## monoclinic Li₂Ta₃N₅ [C2/m]
r2SCAN meta-GGA results
hyperbolic window width: 0.43 eV
average imaginary part of the interband relative permittivity (800–2500 nm): 20

## monoclinic Mn₂Pd₄Pt₃ [C2/m]
r2SCAN meta-GGA results
mean atomic volume: 15 Å^3/atom

## RbCaTaS4 [P21/m]
r2SCAN+rVV10 results
mean atomic volume: 28 Å^3/atom

## orthorhombic Sr₂Pd₄In₅ [Fmmm]
r2SCAN meta-GGA results
product of resistivity and electron mean free path along the least favourable axis: 20.3 ×10⁻¹⁶ Ω m²

## hexagonal HfCu₂Zn₃ [P6₃/mmc]
r2SCAN meta-GGA results
elastic modulus c11: 194 GPa
elastic modulus c12: 98.9 GPa
elastic modulus c13: 88.8 GPa
elastic modulus c33: 194 GPa
elastic modulus c44: 49.9 GPa

## trigonal Cs₂RbSb₂Br₉ [P3̄m1]
r2SCAN+rVV10 shifted to the HSE06 gap results
n(0): 2.18
electronic contribution to the dielectric constant: 4.77
index of refraction n for 589 nm light: 2.45
double refraction at long wavelengths: 0.004
589 nm birefringence: 0.015
photon energy at which the direct absorption coefficient reaches 1 μm⁻¹: 2.42 eV

## Y4C5 [Pbam]
r2SCAN meta-GGA results
ε′(633 nm): 1.8
imaginary permittivity ε″ at 633 nm: 6.7

## orthorhombic Pb₂InAlS₅ [Cmc2₁]
r2SCAN meta-GGA results
number of 6s electrons per lead atom in filled states: 1.9
centroid of the occupied Pb 6s PDOS (E_VBM = 0): -6.89 eV
number of 6p electrons per lead atom in filled states: 1.4
number of 5s electrons per indium atom in filled states: 0.9
centroid of the occupied In 5s PDOS (E_VBM = 0): -6.05 eV
number of 5p electrons per indium atom in filled states: 1.5

## orthorhombic La₄AsP₂S [Imma]
r2SCAN+rVV10 results
volume-normalized absorption cross section of a small nanosphere in water (400–700 nm): 9.9 μm²/μm³
volume-normalized absorption cross section of a small nanosphere in water (700–1350 nm): 9.2 μm²/μm³

## tetragonal SrSc₄Pd₅ [P4/mmm]
r2SCAN meta-GGA results
optical reflectivity R at 450 nm: 31 %
optical reflectivity R at 550 nm: 44 %
optical reflectivity R at 633 nm: 56 %
optical reflectivity R at 650 nm: 60 %

## cubic Rb₄SrPu₃O₁₂ [Im3̄m]
r2SCAN meta-GGA results
B0: 97 GPa

## tetragonal LaSc₂Mg [P4mm]
r2SCAN meta-GGA results
CIELAB lightness L*: 82
CIELAB a*: 1
colour coordinate b*: 0.00
CIELAB chroma C*: 1